DFT results

AlGa3S4F4 (P3m1, trigonal) | rVV10 | heat of formation -1.7 eV/atom
Zr2TaSe6 (C2/m, monoclinic) | mBEEF (remark: doubtful: it includes the strain energy of another functional's geometry) | heat of formation -1.2 eV/atom
K3NaAu2Bi2 (Pm, monoclinic) | PET-OMat-S (machine-learned potential) | heat of formation -0.4 eV/atom
Hf2Ti2Mn3Ir (Pmmm) | r²SCAN (remark: doubtful) | heat of formation -0.3 eV/atom
Ti8NiIrCo2 (I4/mmm, tetragonal) | SOGGA (remark: doubtful: it includes the strain energy of another functional's geometry) | heat of formation -0.4 eV/atom
Fe4Pt3Ni (P4/mmm, tetragonal) | LDA (remark: doubtful: it includes the strain energy of another functional's geometry) | heat of formation -0.1 eV/atom
YPd3Au4 (I4/mmm) | r²SCAN | heat of formation -0.5 eV/atom
Sr3Mg2As4 (C2/m, monoclinic) | vdW-DF3-opt2 (remark: doubtful: it includes the strain energy of another functional's geometry) | heat of formation -1.0 eV/atom
Nb2Mo6CN7 (P3m1, trigonal) | r²SCAN+rVV10 (remark: doubtful: it includes the strain energy of another functional's geometry) | heat of formation -0.7 eV/atom
TaNi2Al3 (P4/mmm, tetragonal) | PBEsol | heat of formation -0.5 eV/atom
V7Co6 (R-3m, rhombohedral) | vdW-DF2 (remark: doubtful: it includes the strain energy of another functional's geometry) | heat of formation -0.1 eV/atom
Cr2Ga2Se5S (Cm, monoclinic) | r²SCAN+rVV10 | heat of formation -0.8 eV/atom
ordered Cs2Te2.5Se0.5 (Cm, monoclinic) | r²SCAN | heat of formation -0.9 eV/atom
Co3GaAl2In (C2/m, monoclinic) | SevenNet-l3i5 (machine-learned potential) | heat of formation -0.3 eV/atom
Ti2CrCo (P4/mmm, tetragonal) | MACE-MPA-0 (machine-learned potential) | heat of formation -0.2 eV/atom
Bi3SbS2Se2Te2 (Pm, monoclinic) | r²SCAN+D3(BJ) | heat of formation -0.4 eV/atom